adsorbate-free Mo(110), C atom (bonded to H and 2 C, and to 2 Mo of the surface) of intact adsorbed hexafluoroacetylacetone (enol), surface coverage 0.89 nm⁻² by PBEsol ΔSCF on r²SCAN+rVV10 geometries (remark: not checked against measurements) -> core-level C 1s binding-energy shift (relative to C bonded to H and 2 C in gaseous Hhfac, after adding the adsorbate-free surface's work function) -2.43 eV
the gas-phase reaction GaCl2(NiPr2) → GaCl2(NHiPr) + propene by CCSD(T)//PBE0-D3(BJ) (remark: not checked against measurements) -> ΔrH(298 K) 67.5 kJ mol⁻¹
AlH₂⁻ formation from gaseous AlH₂(OH₂) by electron-induced dipolar dissociation with loss of H₂O⁺ by B2GP-PLYP-D3(BJ)//ωB97X-D3(BJ) (remark: not checked against measurements) -> minimum energy thermochemically required for the reaction at 0 K 12.14 eV
Hf3Nb2Ga3 (P63/mcm), r2SCAN structure by r²SCAN + Boltzmann transport with a constant mean free path (remark: this method missed its lab check; a component's sign depends on the scattering that is assumed) -> low-field Hall coefficient R_0 for H ∥ a at T = 295 K -8.92 ×10⁻¹⁰ m³/C, ordinary weak-field Hall coefficient at 295 K with the field along the c axis (negative for electron-like carriers) -5.49 ×10⁻¹⁰ m³/C, direction-averaged ordinary low-field Hall coefficient R_H at 295 K (negative for electrons) -7.78 ×10⁻¹⁰ m³/C
*SiFN(CH₃)₂ → *SiN(CH₃)₂ + *F on NbSi₂(10-12) (Si-terminated) by harmonic transition-state theory on optB88-vdW//rev-vdW-DF2 (remark: the same calculation in rev-vdW-DF2 missed its lab check on barriers) -> log10 of the forward rate constant in s⁻¹ at 200 °C 4.6, log10 of the forward rate constant in s⁻¹ at 300 °C 6.3, log10 of the forward rate constant in s⁻¹ at 400 °C 7.4, common logarithm of the rate constant of the back reaction in s⁻¹ per site, at 300 °C and unit coverages 5.3
gaseous WO2(NMe2)⁻, anion of: (dimethylamido)dioxotungsten by ωB97M-V//ωB97X-D3(BJ) -> multiplicity of the most stable spin state 1
2×1-reconstructed Si(001), otherwise Br-terminated, reaction SiH3CH3(g) → SiH2CH3* + H* (dissociative adsorption) at the two atoms of one dimer (bare Si and bare Si), surface supercell of 2.36 nm² by HSE06-D3(BJ)//r²SCAN+rVV10 with a CCSD(T) cluster correction (remark: not checked against measurements) -> E_ads before reaction (negative = bound) -0.75 eV, E_rxn (product vs. separated reactants) -2.48 eV
gaseous SnMe2(CF3), name: dimethyl(trifluoromethyl)tin by binary-encounter-Bethe (BEB) theory on Hartree-Fock orbitals with an ωB97M-V threshold (remark: not checked against measurements) -> total electron-impact ionization cross section at 70 eV 13.2 Å², total electron-impact ionization cross section at 100 eV 13.2 Å², total electron-impact ionization cross section at 200 eV 11.0 Å², total electron-impact ionization cross section at 500 eV 6.74 Å², total electron-impact ionization cross section at 1000 eV 4.17 Å²
(2×2)-O/Ru(0001) (0.25 ML, hcp hollow), intact adsorbed benzene, surface coverage 0.99 nm⁻² by r²SCAN on r²SCAN+rVV10 geometries -> Φ (with adsorbate) 4.22 eV
amorphous In-Ga-Zn oxide (In:Ga:Zn = 5:1:3), O atom (neighbours Zn at 1.94 Å (which has 4 O), In at 2.19 Å (6 O), In at 2.22 Å (6 O), In at 2.22 Å (6 O)), defect-free, quenched sample 3, 1 eV broadening, energy scale calibrated to ZnO's measured peak by r²SCAN with a full core hole (remark: such values missed their lab check; a learned potential made the glass) -> rising-edge energy at 0.25 Mb in the O K-edge absorption spectrum 531.60 eV, centre of gravity of the oxygen K-edge X-ray absorption spectrum over 528–548 eV 538.49 eV, O K-edge NEXAFS peak position (1st of 2) 533.3 eV, O K-edge NEXAFS peak energy (2nd peak out of 2) 535.7 eV
LiNbO3-type lithium metatantalate, N in an interstitial position by r²SCAN (remark: the spin is unsure; a lower state may be missing) -> no. of unpaired electrons for defect charge +3 0.0, no. of unpaired electrons for defect charge +2 1, no. of unpaired electrons for defect charge 0 1, no. of unpaired electrons for defect charge -1 0.0, no. of unpaired electrons for defect charge -3 0.0, on-site magnetic moment of N in the +2 charge state, integrated over the PAW sphere 0.55 Bohr magnetons
SiI₂N(CH₃)₂_ad → SiIN(CH₃)₂_ad + I_ad on TiSi₂(021) (C49 phase, Si termination, axes b > c > a) by harmonic transition-state theory on rev-vdW-DF2 (remark: this method missed its lab check on barriers) -> log10 of the forward rate constant in s⁻¹ at 200 °C 10.4, log10 of the forward rate constant in s⁻¹ at 300 °C 10.8, log10 of the forward rate constant in s⁻¹ at 400 °C 11.1, common logarithm of the rate constant of the back reaction in s⁻¹ per site, at 300 °C and unit coverages 4.8
gaseous Fe(dmbd)(CO), name: carbonyl(2,3-dimethylbutadiene)iron by ωB97M-V//ωB97X-D3(BJ) (remark: not checked against measurements; spin-contaminated) -> adiabatic ionisation potential (AIP) 6.08 eV
clean tungsten (110) surface, reaction HfCl4 → HfCl3* + Cl* at a full inhibitor layer of 3-hexyne (bound by hexyne → C6H9* + ½ H2; 3.4 per nm²), supercell area of 1.48 nm² by rev-vdW-DF2//r²SCAN+rVV10 (remark: not checked against measurements) -> ΔE_r for forming the adsorbed products from the non-interacting reactants 0.89 eV
bare RuAl (110) substrate, Co atom (in C10H9Co2O4; bonded to 4 C and Co, and to 2 Al and Ru of the surface) of reacted dicobalt hexacarbonyl tert-butylacetylene (split into C10H9Co2O4 (on Al and Ru), 2 × CO (on Ru) and H (on Ru)), surface coverage 1.00 nm⁻² by PBEsol ΔSCF on r²SCAN+rVV10 geometries (remark: not checked against measurements; other products may be lower; less sure for a transition metal in a compound) -> core-level Co 2p3/2 binding-energy shift (relative to Co bonded to 5 C and Co in gaseous CCTBA, after adding the adsorbate-free surface's work function) -2.61 eV
gas-phase reaction BEt → B + Et by a collision-limit estimate on CCSD(T)//PBE0-D3(BJ) (remark: not checked against measurements) -> maximum possible log10 k∞ at 200 °C, k∞ in s⁻¹ -22.2, maximum possible log10 k∞ at 300 °C, k∞ in s⁻¹ -15.3, maximum possible log10 k∞ at 400 °C, k∞ in s⁻¹ -10.5
non-crystalline InGaZnO₄, O atom (bonded to 1 In, 1 Ga and 2 Zn; 2.79 Å from the defect) at an O vacancy holding one H (charge +1; as H on metal; the missing O was bonded to 1 In and 2 Ga; nearest metals Ga at 1.9 Å, Ga at 2.1 Å, In at 2.3 Å, Zn at 2.8 Å and Zn at 3.1 Å) by HSE06 on r²SCAN geometries (remark: such values missed their lab check; a learned potential made the glass; includes a lasting rearrangement of the glass) -> ¹⁷O NMR quadrupolar coupling parameter C_Q -2.15 MHz
gaseous ZnMe(OSiH3), name: methyl(siloxo)zinc by r²SCAN-D4//ωB97X-D3(BJ) (remark: not checked against measurements) -> ionization energy without geometry relaxation 9.84 eV, adiabatic ionisation potential (AIP) 9.61 eV, adiabatic electron affinity E_ea 0.21 eV, vertical electron detachment energy of the anion 1.23 eV
2H-aluminium nitride, C dopant on a N site, N↑ − N↓ equivalent to 0 μB at q = +3 and 1 μB at q = +2 by HSE (remark: one charge is never the lowest (negative U); the spin is unsure) -> transition level ε(3+/2+) measured from the VBM 0.47 eV, transition level ε(3+/2+) measured down from the CBM 5.12 eV
glassy Zr₂Al₂O₇, reaction Al-O + NH3 → Al-NH2 + H-O of one molecule with one Al-O bond, attack at Al with 5 O nearest neighbors, breaking a typical 1.78 Å bond to O, which has 2 Al and 1 Zr neighbors and bond angles of 95° and 136° with that bond by r²SCAN+rVV10 (remark: this method missed its lab check on reaction energies; a learned potential made the glass; other bonds change too; the search is unsure in glasses with a metal; the attacked bond doesn't fully break; includes a lasting rearrangement of the glass) -> product-state energy with the free molecule plus empty glass as the zero of energy (negative = more stable) 1.45 eV
a single Ru adatom on Co(0001) with Sn in a quarter of its top layer by transition-state theory on RPBE (remark: not checked against measurements; the added element's arrangement is assumed) -> hopping rate per path in the easiest direction at 25 °C 5.0 s⁻¹, hopping rate per path in the easiest direction at 100 °C 1100 s⁻¹, hopping rate per path in the easiest direction at 250 °C 490000 s⁻¹, hopping rate per path in the easiest direction at 400 °C 1.4e+07 s⁻¹
C (Fd-3m), As on C's site next to B on C's site, in its lowest form at each charge by r²SCAN -> lowest principal value of the force dipole tensor at defect charge q = 0 (positive when it dilates the crystal) 35.1 eV, median of the three elastic dipole tensor eigenvalues for the defect with charge 0 (positive when the crystal tends to expand) 35.4 eV, largest eigenvalue of the defect force-dipole tensor at charge 0 (positive when the defect expands the lattice) 35.4 eV
a-InGaZnO (In:Ga:Zn = 2:1:1), In atom (bonded to 5 O; 2.76 Å from the defect) at interstitial H (charge -1; as a hydroxyl; nearest metals Ga at 2.4 Å, In at 2.7 Å, In at 2.7 Å, In at 2.8 Å and In at 2.8 Å) by LAK on r²SCAN geometries (remark: such values missed their lab check, which had only other elements; a learned potential made the glass; metals trap two of the electrons, and in HSE06 such forms are almost never as stable as charge +1; the sign means little, as η is near 1) -> quadrupole coupling constant C_Q of ¹¹⁵In 98 MHz
amorphous In-Ga mixed oxide with a molar In-to-Ga ratio of 1:2, O atom (bonded to 1 In and 2 Ga at 1.89 to 2.07 Å), defect-free, melt-quenched sample 2 by r²SCAN (remark: such values missed their lab check; a learned potential made the glass) -> ¹⁷O NMR quadrupolar coupling parameter C_Q 5.61 MHz, asymmetry η_Q of the quadrupole coupling tensor 0.58
aluminium (Fm-3m), pair of hydrogen and oxygen interstitials, pair at 3.43 Å in a cell of 108 lattice sites, no bridging host atoms, 4 Al in the first shell of H, 4 in that of O by RPBE on rescaled r²SCAN geometries (remark: not checked against measurements; takes r2SCAN's k-mesh correction, which is too large for this functional) -> binding energy (positive for attraction) 0.013 eV
SiMe3(OEt) adsorbed on amorphous Si2N2O with 1.7 NH2, 3.4 OH and 3.4 NH per nm², associative (non-dissociative) adsorption at 0.85 nm⁻² by rev-vdW-DF2//r²SCAN+rVV10 (remark: not checked against measurements; one small patch, and a learned potential made the glass; the surface is metastable, as it has a lower form) -> adsorption energy (negative if bound) -0.76 eV
nickel impurity at the CSL Σ3 (112)[1-10] symmetric tilt boundary in face-centred cubic copper, solute concentration at the boundary of 1 atom/0.63 nm² by RPBE (remark: the same calculation in r2SCAN missed its lab check) -> solute segregation energy to the lowest-energy site from a substitutional site in bulk Cu (negative if bound) -0.02 eV
OH-terminated anatase TiO₂(001) (4.7 terminal OH nm⁻²), surface Ti atom (bonded to 5 O; 1.7 Å below the surface's top heavy atom; one of 9 alike) by r²SCAN+rVV10 (remark: the real surface's full reconstruction is left out) -> distance from Ti to its nearest bonded O neighbour 1.82 Å, maximum bond distance r_max(Ti–O) 1.93 Å
iridium monosilicide (Pnma), random distribution of iridium vacancies, c = 12.0/100 per lattice site, or 24% relative to Ir sites only, static ions, directional average by LDA + Kubo-Greenwood on PBEsol geometries (remark: not checked against measurements; the true value may be far higher, owing to localization; part may come from the host's own distortion; a cell changed shape, which a film might not allow) -> residual (zero-temperature) resistivity 542 uOhm cm, ratio of residual resistivity ρ_0 to defect content 45 μΩ cm per % of sites
SiHI₃ adsorbed at the Si-terminated (011) face of MnP-structured RhSi, with axes b < a < c by rev-vdW-DF2 (remark: some starts fell apart, so it may be short-lived) -> zero-point energy change on adsorption (ΔZPE) 0 eV, net Bader charge of the adsorbate 0.10 e, adsorption-induced work function change at a coverage of one adsorbate per 1.58 nm² -0.49 eV, upper end of the adsorbate's harmonic vibrational spectrum 2147 cm-1
polar o-phase (Pca21) Hf₀.₅Zr₀.₅O₂ (100) film with 6 layers of metal ions and vacuum on both sides, polar axis c, Hf and Zr in alternate planes, 1×2 cell, bare, doped with 1 La for Hf and 1 interstitial H per 51 Å² cell, dopants in the second cation layer at the face with the lower vacuum level before doping by PBEsol on r²SCAN+rVV10 geometries (remark: the same calculation in r2SCAN+rVV10 missed its lab check; includes a move of the H to the surface) -> segregation energy E_seg relative to the centre of the film (negative if favourable) -0.901 eV per La
Si(CH₃)₃ adsorbed on the Pt(111) surface by rev-vdW-DF2 (remark: this method missed its lab check) -> energy of formation from CH₄(g), SiH₄(g) and H₂(g) -0.92 eV